Simulation summary

r2SCAN+rVV10 predicts that Pb$_4$Sn$_{11}$TaTe$_{16}$ [Cm] has a calculated band gap of 0.00 eV.

r2SCAN+rVV10 gives Li$_2$Tl$_2$GeTe$_4$ [Ibam] a shear modulus G of 9 GPa and a Young's modulus of 22 GPa.

r2SCAN gives an α-MgPd$_3$(1 1 4) slab (remark: on (114), S next to Mg and Pd, H to Pd) a r2SCAN final-state (FS) energy of H$_2$S split into neighbouring adsorbates of -1.68 eV.

r2SCAN gives Ba24TiMo7O48 [P1] a density ρ of 6.12 g/cm3, a ΔE vs. competing phases of 25 meV atom⁻¹ and a cohesive energy E$_c$ of 5.67 eV per atom.